La2ScPd3Ga4 in P-4m2
functional: DFT (r2SCAN)
color coordinate L*: 79
CIELAB a*: 4
b* value: 7
chroma (C*ab): 8

Ba2Zn3 in Cmce
functional: DFT (r2SCAN)
interband ε2 at 0.5 eV: 70
interband ε2 at 0.75 eV: 53
interband ε2 at 1 eV: 44
interband ε2 at 1.25 eV: 25
interband ε2 at 1.5 eV: 18
interband ε2 at 2 eV: 15

orthorhombic TlIO2F2 in Pca2_1
functional: DFT (r2SCAN)
ΔHf: -1.15 eV atom⁻¹

Sr7CaIr2O12 in R32
functional: DFT (r2SCAN)
hole effective mass in the ab plane: 2.5 m_0
hole effective mass along [001]: 2.8 m_0

Ac2BiNiO6 in C2/m
functional: r2SCAN+U
average net Bader charge per Bi atom: 2.09 e
average net Bader charge per Ni atom: 1.32 e
average net Bader charge per Ac atom: 2.28 e
average net Bader charge per O atom: -1.33 e

monoclinic NaPbInCl4 in P2_1/m
functional: r2SCAN+rVV10
main component Vzz of the EFG tensor at Na: -0.92 ×10²¹ V/m²
Na-site field-gradient asymmetry parameter: 0.31
magnitude of the Na quadrupole coupling constant: 2.32 MHz
highest Na NQR frequency: 1.18 MHz
main component Vzz of the EFG tensor at Pb: -7.76 ×10²¹ V/m²
Pb-site field-gradient asymmetry parameter: 0.83

Mn11Ge8 in Pnma
functional: DFT (r2SCAN)
N_3d(EF) of Mn in states/(eV·Mn atom): 0.55
N_4s(EF) of Ge in states/(eV·Ge atom): 0.064
N_4p(EF) of Ge in states/(eV·Ge atom): 0.16

orthorhombic Rb2BrClF8 in Immm
functional: hybrid DFT (HSE06)
calculated Eg (direct): 5.08 eV
calculated band gap including spin-orbit coupling: 5.08 eV

monoclinic HoCrBr6 in C2
functional: r2SCAN+U+rVV10
effective hole mass 2° away from the [101] direction: 1.2 m_0
effective mass of holes in the b direction: 3.9 m_0
effective hole mass mh parallel to [10−1]: 22 m_0

triclinic C8H8ClNO6 in P-1
functional: r2SCAN+rVV10
average net Bader charge per C atom: 0.33 e
average net Bader charge per H atom: 0.25 e
average net Bader charge per O atom: -1.11 e
average net Bader charge per N atom: -1.34 e
average net Bader charge per Cl atom: 3.31 e

triclinic Sc11Sb3O24 in P1
functional: DFT (r2SCAN)
elastic stiffness C11: 342 GPa
elastic stiffness C12: 104 GPa
elastic stiffness C13: 116 GPa
elastic stiffness C22: 331 GPa
elastic stiffness C23: 108 GPa
elastic stiffness C33: 322 GPa

triclinic FeGa2SeS3 in P1
functional: DFT (r2SCAN)
electron effective mass at 20° from the c axis: 1.6 m_0
electron effective mass at 5° from the a axis: 3.1 m_0
electron effective mass at 2° from the normal to the ac plane: 26 m_0

orthorhombic TlFeMo2O8 in Pnma
functional: hybrid DFT (HSE06)
calculated electronic band gap: 3.70 eV

monoclinic Ba3Zn2Si2 in C2/m
functional: DFT (r2SCAN)
free-carrier plasma energy without interband screening: 2.10 eV
minimum principal-axis bare plasma energy ħω_p,min: 1.53 eV
lowest plasmon energy: 10.12 eV
total solar absorptance of an opaque surface: 56 %
luminous transmittance of a 10 nm thick film: 36 %
hyperbolic spectral bandwidth Δ(ħω): 0.00 eV

Ba2MgFeO6 in Fm-3m
functional: r2SCAN+U
free-carrier plasma energy without interband screening: 1.80 eV
lowest plasmon energy: 0.95 eV
width of the transparent region above the plasmon frequency: 0.00 eV
total solar absorptance of an opaque surface: 74 %
luminous transmittance of a 10 nm thick film: 47 %
average interband dielectric loss factor ε″ over the 800–2500 nm band: 2.0

triclinic Tb2CuGe4O12 in P-1
functional: r2SCAN+U
Cu local moment (4f moments not included): 0.74 μ_B

orthorhombic LiP5 in Pna2_1
functional: DFT (r2SCAN)
electron density-of-states effective mass: 1.2 m_0
300 K effective density of conduction-band states NC: 3.5e+19 per cm³
energy separation to the next conduction band: 0.00 eV
hole eff. mass: 0.73 m_0
mdh*: 1.8 m_0
hole effective density of states (Nv) at 300 K: 6.1e+19 per cm³

monoclinic Co2V2O7 in P2_1/c
functional: r2SCAN+U
bulk modulus B0: 109 GPa

RbAg2ReBr8 in P-1
functional: hybrid DFT (HSE06)
calculated electronic band gap: 0.37 eV

tetragonal Mn4SiSb2 in I4/mcm
functional: DFT (r2SCAN)
⟨V_Bader⟩(Mn): 12.7 Å^3
⟨V_Bader⟩(Si): 15.8 Å^3
⟨V_Bader⟩(Sb): 28.2 Å^3

cubic Ni4BiSb12 in Im-3
functional: DFT (r2SCAN)
C_abs/V of a small sphere in water (400–700 nm): 11 μm²/μm³
C_abs/V of a small sphere in water (700–1350 nm): 4.0 μm²/μm³

orthorhombic MgRh2Al3 in Cmcm
functional: DFT (r2SCAN)
main component Vzz of the EFG tensor at Mg: 3.67 ×10²¹ V/m²
Mg-site field-gradient asymmetry parameter: 0.65
magnitude of the Mg quadrupole coupling constant: 17.7 MHz
highest Mg NQR frequency: 4.95 MHz
main component Vzz of the EFG tensor at Rh: -8.13 ×10²¹ V/m²
Rh-site field-gradient asymmetry parameter: 0.03

tetragonal Ag4SbSe5 in I4/m
functional: DFT (r2SCAN)
unscreened plasma frequency: 3.71 eV
rms electron group velocity at EF: 4.88 ×10⁵ m/s
figure of merit ρ0λ: 18.6 ×10⁻¹⁶ Ω m²
ωp,min: 3.07 eV
maximum plasma frequency: 4.72 eV
ρλ product along the best axis: 12.5 ×10⁻¹⁶ Ω m²

tetragonal Ca2Ni4SiP3 in P4mm
functional: DFT (r2SCAN)
wavelength of the reflectance dip: 530 nm
reflectance at the dip: 35 %